Calculated properties

According to DFT (r2SCAN), MgZnSe<sub>2</sub>(11-20) surface (space group R3m, rhombohedral) (4.0 Å slab) (remark: doubtful: it includes the strain energy of another functional's geometry) has a γ<sub>surf</sub> of 0.4 J m⁻².

At the PET-OMat-S (machine-learned potential) level, LiNbO3-type ZnTiO<sub>3</sub>(11-20) surface (5.1 Å slab) shows a γ<sub>surf</sub> of 0.9 J m⁻².

According to PET-MAD-S 1.6 (machine-learned potential), β-SnF<sub>2</sub>(001) surface (space group P2<sub>1</sub>2<sub>1</sub>2<sub>1</sub>, orthorhombic) (8.2 Å slab) (remark: doubtful: the cells may differ in a second way, such as a distortion that only some of them made, so their differences needn't come from the stated change) has a γ<sub>surf</sub> of 0.1 J m⁻².

According to DFT (PBE), TiMo(001) surface (space group P2<sub>1</sub>/m, monoclinic) (15.2 Å slab) has a γ<sub>surf</sub> of 2.2 J m⁻².

At the DFT (r2SCAN) level, InAlN<sub>2</sub>(110) surface (space group I-42d, tetragonal) (9.9 Å slab) (remark: doubtful: it includes the strain energy of another functional's geometry) shows a γ<sub>surf</sub> of 2.0 J m⁻².

At the MACE-MPA-0 (machine-learned potential) level, Mg<sub>2</sub>ZnO<sub>3</sub>(001) surface (space group Immm, orthorhombic) (9.1 Å slab) shows a γ<sub>surf</sub> of 1.9 J m⁻².

At the DFT (r2SCAN) level, BeZrB(11-20) surface (space group P-6m2, hexagonal) (8.5 Å slab) shows a γ<sub>surf</sub> of 3.0 J m⁻².

According to DFT (PBEsol), VTiTaC<sub>3</sub>(110) surface (space group I4mm, tetragonal) (8.6 Å slab) has a γ<sub>surf</sub> of 1.6 J m⁻².

According to DFT-LDA, the (110) surface of Co (space group Fm-3m) (8.6 Å film) (remark: doubtful: it includes the strain energy of another functional's geometry) has a γ<sub>surf</sub> of 3.9 J m⁻². In experiments on Co (Fm-3m), the mean surface energy is 2.282 J/m² (high temperature, near melting point).

At the DFT (r2SCAN) level, hcp Pb(0001) surface (space group P6<sub>3</sub>/mmc, hexagonal) (11.7 Å slab) (remark: doubtful: it includes the strain energy of another functional's geometry) shows a γ<sub>surf</sub> of 0.2 J m⁻². Measurements on Pb (Fm-3m) find a mean surface energy of 0.62 J/m² (high temperature, near melting point).

According to DFT (r2SCAN), Sc<sub>3</sub>AlN<sub>4</sub>(100) surface (space group I4/mmm, tetragonal) (4.4 Å slab) (remark: doubtful: it includes the strain energy of another functional's geometry) has a γ<sub>surf</sub> of 1.1 J m⁻².

According to PET-MAD-S 1.6 (machine-learned potential), the (11-20) surface of alpha-GeTe (space group R3m) (8.4 Å film) has a γ<sub>surf</sub> of 0.3 J m⁻².